compound & symmetry & method & result \\
\hline
C24H46Cl2P2Pt & P-1 & r2SCAN+rVV10 shifted to the HSE06 gap & long-wavelength limit of the optical refractive index n_∞ 1.71; electronic dielectric constant 2.92; refractive index at a wavelength of 589 nm 1.73; zero-frequency electronic birefringence Δn(0) 0.065; refractive-index anisotropy at 589 nm 0.074; constringence 45 \\
MgNa2O2 & P21/c, no. 14 & r2SCAN shifted to the HSE06 gap & long-wavelength limit of the optical refractive index n_∞ 1.62; electronic dielectric constant 2.61; refractive index at a wavelength of 589 nm 1.65; zero-frequency electronic birefringence Δn(0) 0.011; refractive-index anisotropy at 589 nm 0.012; constringence 25 \\
Br4HgNa4 & I4/m, no. 87 & r2SCAN+rVV10 shifted to the HSE06 gap & long-wavelength limit of the optical refractive index n_∞ 1.73; electronic dielectric constant 3.00; refractive index at a wavelength of 589 nm 1.78; zero-frequency electronic birefringence Δn(0) 0.034; refractive-index anisotropy at 589 nm 0.042; constringence 24 \\
Bi3Te6Y & P21/m, no. 11 & r2SCAN shifted to the HSE06 gap with spin–orbit coupling & long-wavelength limit of the optical refractive index n_∞ 4.80; electronic dielectric constant 23.0; refractive index at a wavelength of 589 nm 4.26; zero-frequency electronic birefringence Δn(0) 0.575; refractive-index anisotropy at 589 nm 0.165; direct absorption onset at α = 1 μm⁻¹ 0.43 eV \\